* amorphous In-Ga oxide (In:Ga = 1:5), O atom (bonded to 3 Ga at 1.85 to 1.98 Å), defect-free, quenched sample 8: LAK on r2SCAN geometries (remark: such values missed their lab check; a learned potential made the glass) C_Q (e²qQ/h) of ¹⁷O 4.96 MHz
* amorphous In-Ga-Zn oxide (In:Ga:Zn = 4:1:1), In atom (with a share of the trapped electrons; neighbours O at 2.08, 2.09, 2.15 and 2.22 Å; nearest metal In at 3.08 Å; 2.03 Å from the defect) at an O vacancy (charge 0; the missing O was bonded to 4 In; nearest metals In at 1.8 Å, In at 2.0 Å, In at 2.4 Å, In at 2.7 Å and In at 3.6 Å): LAK on r2SCAN geometries (remark: such values missed their lab check, which had only other elements; a learned potential made the glass; it may ionize in a larger cell) ¹¹⁵In nuclear quadrupole coupling constant (C_Q) 289 MHz, EFG tensor asymmetry 0.33
* surface reaction AlH(CH3)Cl* → Al(CH3)Cl* + H* over η2-CuAl(001) (Al/Cu termination, b < c < a setting): harmonic transition-state theory on rev-vdW-DF2 (remark: this method missed its lab check on barriers) lg(k_fwd/s⁻¹) at 200 °C 5.8, lg(k_fwd/s⁻¹) at 300 °C 7.1, lg(k_fwd/s⁻¹) at 400 °C 8.0, log10 of the reverse rate coefficient in s⁻¹ per surface site at 300 °C, for unit coverages of the reacting species 9.0, base-10 logarithm of the reactive sticking coefficient at 300 °C 0.0
* bare monoclinic HfO2(001) in a rearranged form, recoil ejection of Hf from the surface, kick along the outward normal to the Hf atom, which has 5 Hf-O bonds to the surface and lies 0.92 Å below the highest atom, 1.06 nm² cell at 0 K, one trajectory after a recoil of 15.09 eV, the departing fragment being the kicked atoms with any ligands that hung on them, less any that have broken away: r2SCAN molecular dynamics (remark: may be off, as the trajectory didn't conserve energy well) surface-ward force on the departing fragment at 14.41 fs 5.34 eV/Å, surface-ward force on the departing fragment at 26.91 fs 4.86 eV/Å, surface-ward force on the departing fragment at 43.64 fs 3.36 eV/Å, surface-ward force on the departing fragment at 61.62 fs 4.11 eV/Å, surface-ward force on the departing fragment at 79.62 fs 4.69 eV/Å, surface-ward force on the departing fragment at 104.89 fs 3.99 eV/Å
* clean (001) surface of germanium with 2×1 periodicity, reaction AsH2C(CH3)3(g) → AsHC(CH3)3* + H* (dissociative adsorption; AsHC(CH3)3 goes to the Ge atom and H to the Sn atom) at neighbouring atoms of two dimers in one row (bare Ge and bare Sn), 2.56 nm² simulation cell: HSE06-D3(BJ)//r2SCAN+rVV10 (remark: r2SCAN+rVV10 missed its lab check on barriers) activation energy from the adsorbed state 0.90 eV, ETS relative to separated reactants -0.57 eV, reverse activation energy 0.81 eV
* metal-insulator-metal stack (amorphous Al2O3, TiN(001) electrodes), Ti atom (bonded to 5 N at 2.03 to 2.14 Å and 1 O at 2.21 Å; bonded to the added O; 4.2 Å into the electrode from the electrode's outer plane) at O on N's site (4.2 Å into the electrode from the electrode's outer plane) in a stack: r2SCAN ΔSCF (remark: atoms' shifts narrowly missed their lab check; one small model of the interface; the stack has a lower, rebuilt form) Ti 2p3/2 CEBE (zero at EF, scale calibrated to one measured line) 455.08 eV, Ti 2p BE shift vs. the mean BE inside the defect-free electrode -0.09 eV
* AlAs (F-43m) with C on 6.25% of the Al sites (1.4×10²¹ cm⁻³), periodic array of neutral dopants, at the undoped r2SCAN lattice, no spin-orbit coupling: HSE06 on r2SCAN geometries (remark: not checked against measurements) energy shift of the top of the valence band on doping, with the cores of the host atoms lined up 0.048 eV, Bloch character retained by the valence band edge 95 %, C share of the VB edge 1.2 %, VB edge exchange splitting (minority spin minus majority spin) 0.025 eV, doping-induced conduction band edge shift (aligned at the host cores) -0.012 eV, Bloch character retained by the conduction band edge 93 %
* amorphous In-Ga-Zn oxide (In:Ga:Zn = 3:1:1), 13 O atoms (those within 4 Å of the defect) at an O vacancy holding one H (charge +1; as H on metal; the missing O was bonded to 4 In; nearest metals In at 2.1 Å, In at 2.2 Å, In at 2.6 Å, In at 2.6 Å and In at 3.7 Å): r2SCAN meta-GGA (remark: not checked against measurements; a learned potential made the glass; without the cell's charged background, about 0.2 eV higher per unit of positive charge) average initial-state O 1s core-level binding energy shift relative to the same atoms in the defect-free structure 0.12 eV
* B–N bond cleavage in B(NH2)(OH)–NHB(NH2)2 (cluster model of BN) by aqueous H3PO4, plus 3 explicit H2O, etchant conc. 1 M, proceeding associatively: PBE0-D3(BJ)/SMD//B3LYP-D4 (remark: this method missed its lab check) free energy of the product complex with respect to the isolated reactants at 25 °C -61.7 kJ mol⁻¹
* the reaction Al(CH3)(Cp)* → Al(CH3)* + (Cp)* on Al/Cu-terminated θ-CuAl2(101): optB88-vdW//rev-vdW-DF2 (remark: the same calculation in rev-vdW-DF2 missed its lab check) activation barrier relative to the adsorbed reactant 0.22 eV
* a-TiSi2O6, reaction Si-O + H2O → Si-OH + H-O of one molecule with one Si-O bond, at the bond with the most stable TS found: r2SCAN on r2SCAN+rVV10 geometries (remark: barely checked against measurements; a learned potential made the glass; probably about 0.2 eV too low, to judge by coupled cluster on molecules; the search is unsure in glasses with a metal; the attacked bond doesn't fully break; includes the molecule's move from another atom, where it may react more easily) barrier height from the molecule's lowest-energy configuration adjacent to the bond 0.94 eV
* reaction MoH2Cp2(g) + 5 O2(g) → Mo(s) + 10 CO(g) + 6 H2(g): ωB97M-V with measured sublimation enthalpies (remark: this method missed its lab check) ΔH_rxn(298 K) -13.93 eV
* Si-site vacancy close to the SiO2/4H-SiC interface, model 3 with SiO2 on both polar faces, distance 5.8 Å into the 4H-SiC layer from interface 1, 4H-SiC Si-face (0001) / SiO2, site with 4 bonds to C: HSE06 hybrid DFT (remark: one site in one model) net spin magnetic moment in charge state -4 0.00 μB, shortest distance between C atoms on opposite sides of the vacancy, charge state -4 3.22 angstrom
* the reaction Hf(CH3O)(MeCp)2(CH3)(NH3)* → Hf(CH3O)(MeCp)2(NH3)* + CH3* on Hf/N-terminated HfN(100): r2SCAN+rVV10//rev-vdW-DF2 (remark: the same calculation in rev-vdW-DF2 missed its lab check) activation barrier relative to the adsorbed reactant 1.36 eV
* gaseous GaCl2(OtBu), name: (tert-butoxo)dichlorogallium: binary-encounter-Bethe (BEB) theory on G0W0 levels//ωB97X-D3(BJ) (remark: not checked against measurements) total electron ionization cross section at 100 eV 21.5 Å², total electron ionization cross section at 200 eV 17.4 Å², total electron ionization cross section at 500 eV 10.5 Å², total electron ionization cross section at 1000 eV 6.46 Å²
* one adsorbed Co atom on a (0001)-oriented Ti substrate compressed by 1.5% along both in-plane directions: DFT (PBEsol) (remark: the program warned about an electronic state; functionals disagree on its spin) nearest Ti neighbor distance at the minimum-energy binding site 2.26 angstrom, height above the topmost atom of the clean surface at the most stable adsorption site 1.50 angstrom, size of the adatom's Hirshfeld spin moment at its lowest-energy binding site 0.01 μB